First-principles data

As3BiTe4Y8 (space group No. 166) by r2SCAN+rVV10 => unscreened plasma energy of free electrons 3.34 eV, least unscreened plasma energy over polarisations 2.82 eV, lowest plasmon 15.95 eV, sunlight absorbed by an opaque piece 63 %, daylight through a 10 nm film 56 %, width of hyperbolic range 0.00 eV
ClI2Tl3 (space group No. 15) by r2SCAN+rVV10 => electron density of states mass 0.83 m_e, effective density of conduction states at 300 K 1.9e+19 per cm³, distance to the next conduction band 0.00 eV, hole mass 0.53 m_e, hole density of states mass 1.1 m_e, effective density of valence states at 300 K 2.7e+19 per cm³
Br6FeTh (space group No. 15) by HSE => sizes of the largest moments within atomic spheres (Fe) 3.65 μB
Cl7In4Sc (space group No. 12) by r2SCAN+rVV10 => field gradient Vzz (Sc) 3.27 ×10²¹ V/m², field gradient's asymmetry (Sc) 0.42, quadrupole coupling size (Sc) 17.4 MHz, highest NQR line (Sc) 3.66 MHz
AlGa2La3O9 (space group No. 164) by r2SCAN shifted to the HSE06 gap => onset of direct absorption at 1 per μm 5.56 eV, computed onset above band gap 0.80 eV, onset of direct absorption at 10 per μm 5.63 eV, direct absorption at 589 nm 0.00 per μm, efficiency of an ideal solar cell 0.5 μm thick by direct absorption 0.0 %
Ga2Ir3Mg (space group No. 123) by r²SCAN => electrons per atom (filled shells, Ir 5d) 8.2, band centre from the Fermi level (filled shells, Ir 5d) -2.90 eV, electrons per atom (filled shells, Ga 4s) 1.0, band centre from the Fermi level (filled shells, Ga 4s) -8.17 eV, electrons per atom (filled shells, Ga 4p) 2.2, band centre from the Fermi level (filled shells, Ga 4p) -4.90 eV
In3O2Sr9 (space group No. 164) by r²SCAN => volume 32 Å³ per atom
Ni2SnSr (space group No. 194) by r²SCAN => reflectance (450 nm) 44 %, reflectance (550 nm) 48 %, reflectance (633 nm) 43 %, reflectance (650 nm) 44 %